First-principles data

[HSE06@PBE] BaSnO2(010) surface [P21/c], 16.4 Å thick film: calculated smallest direct gap = 2.564 eV
[LDA] ZrLi(100) surface [P4/nmm], 9.0 Å thick film: work function = 3.2 eV
[PBEsol] TiPdSi2(010) surface [P21/m], 7.0 Å thick film: mean distance to the nearest neighbour = 2.417 Å, distance between the film's outermost nuclei = 5.656 Å, shortest distance between two atoms = 2.320 Å
[PBE] PtPdSe2TeS, isolated sheet (remark: doubtful): hole mass (harmonic mean over directions) = 1.401 m_e
[PBEsol] Hf4N3 [I4/mmm], phosphorus substituting for nitrogen (P_N) (site 1 of 2), dopant: P, 6.67%: lattice constant a = 4.525 Å, lattice constant c = 9.117 Å, mean distance from the doped site to its 6 nearest neighbours = 2.413 Å, change in volume per atom = 3.108 %
[PBE] Li4Na3AgS4 [P-43m]: mean electronic relative permittivity = 4.220
[PBE0@PBE] LaNO4(110) surface [I41/amd], 5.0 Å thick film: calculated smallest direct gap = 5.652 eV
[PBEsol] RuFe2Pt [P4/mmm], Mn substituting for Ru, 1 in 8: density of states within about 0.4 eV of the Fermi level = 1.050 states/eV per atom, spin polarisation near the Fermi level = 1.01 %, net spin moment of the cell = 3.071 μB, largest spin moment on one atom = 2.951 μB
[r²SCAN+D3(BJ)] Mo4SSe7 [P3m1], neutral missing selenium atom (v_Se) (site 1 of 7), 36-atom supercell: mean outward shift of the defect site's first shell of neighbours = -0.026 Å, largest shift of a host atom = 0.054 Å
[PBEsol] Fe3Sn [Fm-3m], (110) surface, 6.3 Å film: surface energy = 1.8 J/m2
[PBEsol] Ge15P [R-3m], closely spaced dopants: density of states within about 0.4 eV of the Fermi level = 0.119 states/eV per atom
[PBEsol] Zr6FeTeS [P-6]: density of states within about 0.4 eV of the Fermi level = 0.847 states/eV per atom, energy of mixing from Zr6FeTe2 and Zr6FeS2 in the P-62m structure = -0.160 meV/atom
[PBEsol] Sn3Si(110) surface [I-42d], 8.4 Å thick film: work function = 4.3 eV
[optB88-vdW] TaTe4, (110) thin film, ≈9 Å thick, Te → Se substitution at the outermost Te sites: work function = 4.3 eV
[r²SCAN] MgCdSn2O6 [R3]: lattice constant a = 5.385 Å, lattice constant c = 14.43 Å
[r²SCAN] Cd5HgS3Te3 [P3m1]: lattice constant a = 4.402 Å, lattice constant c = 21.66 Å